Relaxed structures from a DFT study of B on Mg's site next to N on O's site in MgO (Fm-3m)

They can include metastable forms, forms that only their symmetry keeps from distorting, and reference structures, such as a clean host or a free molecule. Many lattices were held, and may come from another functional. Learned potentials proposed many of the starting structures, and made any amorphous part.

A supercell with the defect (1 B, 38 Mg, 1 N and 38 O atoms, charge -2), relaxed in r2SCAN:
78
Lattice="-6.3057 4.2038 -6.3057 4.2038 6.3057 -6.3057 6.3057 -4.2038 -6.3057" pbc="T T T"
Mg 2.092 4.198 -14.704
O 4.217 4.239 -14.691
Mg 6.325 4.223 -14.714
O 2.089 6.271 -14.691
O -0.007 2.108 -12.605
Mg 2.1 2.11 -12.608
O 4.213 2.118 -12.615
Mg 6.314 2.104 -12.608
O 8.399 2.074 -12.631
O 2.131 4.195 -12.631
Mg 4.222 4.224 -12.607
O 6.312 4.211 -12.604
O -0.006 6.299 -12.605
Mg 2.083 6.285 -12.607
O 4.175 6.314 -12.631
Mg -0.009 8.405 -12.608
Mg -0.067 4.2 -12.535
O 0.015 -0.005 -10.509
Mg 2.096 0.016 -10.516
O 4.204 0 -10.524
Mg 6.312 -0.016 -10.516
O 8.393 0.005 -10.509
O -2.107 1.846 -10.513
Mg 8.389 2.029 -10.518
O 2.134 2.074 -10.514
Mg 4.22 2.107 -10.516
O 6.278 2.069 -10.514
Mg -0.069 2.167 -10.5
O 0.257 4.198 -10.513
Mg 2.175 4.185 -10.518
O 4.199 4.188 -10.509
Mg 6.37 4.274 -10.5
Mg -0.065 6.236 -10.5
O 2.107 6.321 -10.509
Mg 4.13 6.324 -10.518
O -2.097 6.561 -10.513
O 0.028 8.44 -10.514
Mg -2.083 8.48 -10.518
B -2.101 4.204 -9.686
O 4.202 -2.111 -8.423
Mg 6.287 -2.083 -8.409
Mg 0.01 0.005 -8.398
O 2.093 0.002 -8.423
Mg 4.204 0 -8.437
O 6.315 -0.002 -8.423
Mg -2.107 2.033 -8.444
O 0.018 2.087 -8.402
Mg 2.121 2.082 -8.409
O 4.206 2.11 -8.423
Mg 6.286 2.083 -8.409
Mg -4.273 4.209 -8.444
N -2.102 4.204 -8.356
Mg 0.07 4.198 -8.444
O 2.137 4.19 -8.385
Mg 4.209 4.194 -8.399
O 6.291 4.186 -8.402
O -4.221 6.32 -8.402
O 0.015 6.324 -8.402
Mg 2.097 6.316 -8.399
O 4.169 6.319 -8.385
Mg -2.097 6.375 -8.444
O 4.204 0 -6.48
Mg 6.285 -4.185 -6.302
O -2.112 2.086 -6.31
Mg 0.002 2.093 -6.303
O 2.109 2.095 -6.299
O -4.22 4.213 -6.309
Mg -2.102 4.204 -6.292
O 0.017 4.194 -6.309
Mg 2.123 4.185 -6.302
O 4.212 4.232 -6.325
Mg 4.2 -2.034 -6.23
Mg 2.169 0.003 -6.229
Mg 4.207 2.034 -6.23
O 1.844 0.006 -4.207
Mg 2.172 2.036 -4.195
Mg -2.118 2.096 -4.21
O -0.032 2.129 -4.208

A supercell with the defect (1 B, 38 Mg, 1 N and 38 O atoms, charge -2), relaxed in HSE06:
78
Lattice="-6.3057 4.2038 -6.3057 4.2038 6.3057 -6.3057 6.3057 -4.2038 -6.3057" pbc="T T T"
Mg 2.092 4.199 -14.704
O 4.218 4.239 -14.69
Mg 6.326 4.223 -14.714
O 2.089 6.27 -14.69
O -0.007 2.108 -12.604
Mg 2.1 2.11 -12.608
O 4.214 2.117 -12.617
Mg 6.315 2.104 -12.608
O 8.399 2.073 -12.631
O 2.131 4.195 -12.631
Mg 4.222 4.225 -12.607
O 6.312 4.211 -12.604
O -0.007 6.298 -12.604
Mg 2.083 6.284 -12.607
O 4.175 6.315 -12.631
Mg -0.009 8.405 -12.608
Mg -0.068 4.2 -12.534
O 0.016 -0.006 -10.509
Mg 2.096 0.016 -10.516
O 4.204 0 -10.525
Mg 6.312 -0.016 -10.516
O 8.392 0.006 -10.509
O -2.107 1.846 -10.512
Mg 8.389 2.029 -10.518
O 2.135 2.073 -10.514
Mg 4.22 2.107 -10.516
O 6.277 2.069 -10.514
Mg -0.07 2.167 -10.499
O 0.257 4.198 -10.512
Mg 2.175 4.185 -10.518
O 4.198 4.187 -10.509
Mg 6.371 4.275 -10.499
Mg -0.065 6.235 -10.499
O 2.108 6.322 -10.509
Mg 4.131 6.324 -10.518
O -2.097 6.561 -10.512
O 0.029 8.44 -10.514
Mg -2.083 8.48 -10.518
B -2.102 4.204 -9.691
O 4.202 -2.11 -8.423
Mg 6.286 -2.082 -8.409
Mg 0.011 0.005 -8.398
O 2.093 0.001 -8.422
Mg 4.204 0 -8.437
O 6.315 -0.002 -8.422
Mg -2.107 2.03 -8.444
O 0.018 2.087 -8.402
Mg 2.122 2.081 -8.409
O 4.206 2.11 -8.422
Mg 6.286 2.082 -8.409
Mg -4.275 4.209 -8.444
N -2.102 4.204 -8.363
Mg 0.072 4.198 -8.444
O 2.138 4.19 -8.385
Mg 4.208 4.193 -8.398
O 6.291 4.185 -8.402
O -4.222 6.321 -8.402
O 0.015 6.324 -8.402
Mg 2.097 6.316 -8.398
O 4.168 6.319 -8.385
Mg -2.096 6.377 -8.443
O 4.204 0 -6.481
Mg 6.284 -4.185 -6.301
O -2.111 2.086 -6.311
Mg 0.002 2.093 -6.302
O 2.109 2.095 -6.298
O -4.219 4.213 -6.311
Mg -2.102 4.204 -6.295
O 0.016 4.194 -6.311
Mg 2.123 4.185 -6.301
O 4.213 4.232 -6.325
Mg 4.2 -2.034 -6.228
Mg 2.169 0.003 -6.228
Mg 4.207 2.033 -6.228
O 1.844 0.006 -4.206
Mg 2.172 2.036 -4.194
Mg -2.118 2.096 -4.211
O -0.033 2.13 -4.208

A supercell with the defect (1 B, 38 Mg, 1 N and 38 O atoms, charge -2), relaxed in PBEsol:
78
Lattice="-6.3057 4.2038 -6.3057 4.2038 6.3057 -6.3057 6.3057 -4.2038 -6.3057" pbc="T T T"
Mg 2.092 4.198 -14.703
O 4.216 4.238 -14.69
Mg 6.324 4.222 -14.712
O 2.09 6.271 -14.69
O -0.006 2.108 -12.603
Mg 2.099 2.11 -12.608
O 4.212 2.115 -12.618
Mg 6.315 2.105 -12.607
O 8.399 2.076 -12.627
O 2.128 4.195 -12.627
Mg 4.222 4.224 -12.606
O 6.312 4.21 -12.603
O -0.006 6.299 -12.603
Mg 2.084 6.285 -12.606
O 4.178 6.314 -12.627
Mg -0.009 8.404 -12.607
Mg -0.069 4.2 -12.534
O 0.015 -0.003 -10.508
Mg 2.097 0.015 -10.516
O 4.204 0 -10.528
Mg 6.311 -0.015 -10.516
O 8.393 0.003 -10.508
O -2.106 1.859 -10.505
Mg 8.39 2.032 -10.515
O 2.131 2.075 -10.513
Mg 4.219 2.106 -10.516
O 6.279 2.073 -10.513
Mg -0.066 2.164 -10.497
O 0.245 4.198 -10.505
Mg 2.173 4.186 -10.515
O 4.201 4.188 -10.508
Mg 6.368 4.27 -10.497
Mg -0.062 6.239 -10.498
O 2.104 6.321 -10.508
Mg 4.132 6.323 -10.515
O -2.098 6.548 -10.505
O 0.027 8.437 -10.513
Mg -2.084 8.478 -10.515
B -2.102 4.204 -9.745
O 4.203 -2.111 -8.422
Mg 6.287 -2.083 -8.407
Mg 0.01 0.006 -8.397
O 2.092 0.001 -8.422
Mg 4.204 0 -8.442
O 6.315 -0.001 -8.422
Mg -2.106 2.039 -8.441
O 0.018 2.088 -8.399
Mg 2.12 2.082 -8.406
O 4.205 2.111 -8.422
Mg 6.287 2.083 -8.407
Mg -4.267 4.208 -8.442
N -2.101 4.204 -8.395
Mg 0.064 4.199 -8.442
O 2.137 4.192 -8.384
Mg 4.209 4.194 -8.397
O 6.292 4.186 -8.399
O -4.222 6.32 -8.399
O 0.014 6.324 -8.399
Mg 2.096 6.315 -8.397
O 4.169 6.318 -8.384
Mg -2.098 6.368 -8.441
O 4.204 0 -6.484
Mg 6.285 -4.186 -6.3
O -2.11 2.089 -6.313
Mg 0.003 2.093 -6.302
O 2.108 2.096 -6.297
O -4.217 4.212 -6.312
Mg -2.102 4.204 -6.306
O 0.013 4.195 -6.312
Mg 2.123 4.185 -6.3
O 4.212 4.229 -6.321
Mg 4.201 -2.032 -6.228
Mg 2.171 0.003 -6.228
Mg 4.207 2.032 -6.229
O 1.856 0.005 -4.2
Mg 2.168 2.039 -4.192
Mg -2.117 2.097 -4.211
O -0.029 2.129 -4.207

A supercell with the defect (1 B, 38 Mg, 1 N and 38 O atoms, charge -2), relaxed in RPBE:
78
Lattice="-6.3057 4.2038 -6.3057 4.2038 6.3057 -6.3057 6.3057 -4.2038 -6.3057" pbc="T T T"
Mg 2.094 4.197 -14.703
O 4.215 4.237 -14.691
Mg 6.323 4.221 -14.712
O 2.091 6.272 -14.691
O -0.005 2.107 -12.604
Mg 2.099 2.11 -12.607
O 4.211 2.114 -12.618
Mg 6.314 2.105 -12.607
O 8.4 2.078 -12.627
O 2.126 4.195 -12.627
Mg 4.222 4.223 -12.606
O 6.311 4.209 -12.604
O -0.005 6.301 -12.604
Mg 2.084 6.286 -12.606
O 4.179 6.314 -12.627
Mg -0.009 8.404 -12.607
Mg -0.069 4.201 -12.535
O 0.015 -0.002 -10.508
Mg 2.097 0.014 -10.515
O 4.204 0 -10.526
Mg 6.311 -0.014 -10.515
O 8.393 0.001 -10.508
O -2.105 1.863 -10.508
Mg 8.391 2.033 -10.515
O 2.129 2.075 -10.512
Mg 4.218 2.106 -10.515
O 6.28 2.075 -10.512
Mg -0.067 2.167 -10.498
O 0.241 4.199 -10.508
Mg 2.172 4.187 -10.515
O 4.203 4.188 -10.508
Mg 6.371 4.272 -10.498
Mg -0.065 6.238 -10.498
O 2.103 6.321 -10.508
Mg 4.134 6.322 -10.515
O -2.098 6.544 -10.508
O 0.026 8.435 -10.512
Mg -2.085 8.476 -10.515
B -2.102 4.204 -9.749
O 4.203 -2.111 -8.419
Mg 6.289 -2.085 -8.406
Mg 0.008 0.006 -8.398
O 2.092 0.001 -8.42
Mg 4.204 0 -8.438
O 6.315 -0.001 -8.42
Mg -2.105 2.044 -8.442
O 0.017 2.089 -8.399
Mg 2.119 2.084 -8.406
O 4.205 2.111 -8.419
Mg 6.288 2.085 -8.406
Mg -4.262 4.207 -8.443
N -2.102 4.204 -8.395
Mg 0.058 4.2 -8.443
O 2.135 4.193 -8.385
Mg 4.21 4.195 -8.397
O 6.293 4.186 -8.399
O -4.221 6.318 -8.399
O 0.013 6.323 -8.399
Mg 2.095 6.314 -8.398
O 4.171 6.317 -8.385
Mg -2.098 6.363 -8.443
O 4.204 0 -6.474
Mg 6.286 -4.186 -6.3
O -2.109 2.09 -6.312
Mg 0.003 2.094 -6.302
O 2.107 2.096 -6.298
O -4.216 4.211 -6.312
Mg -2.102 4.204 -6.307
O 0.012 4.196 -6.312
Mg 2.122 4.186 -6.3
O 4.212 4.228 -6.321
Mg 4.201 -2.033 -6.23
Mg 2.171 0.002 -6.229
Mg 4.206 2.032 -6.23
O 1.861 0.004 -4.202
Mg 2.169 2.036 -4.193
Mg -2.116 2.097 -4.21
O -0.027 2.128 -4.207
